{"compound": "cubic K2RhCl6", "space_group": "Fm-3m, no. 225", "method": "r²SCAN+rVV10", "average volume per atom [Å³ per atom]": 24.4}
{"compound": "tetragonal La3Y4Ag", "space_group": "P4/mmm, no. 123", "method": "DFT-r2SCAN", "G-modulus [GPa]": 26.6, "Young's modulus (Y) [GPa]": 64.7, "Poisson ratio": 0.22, "density [g/cm³]": 5.61, "bulk modulus [GPa]": 38.0, "universal elastic anisotropy (AU)": 0.53}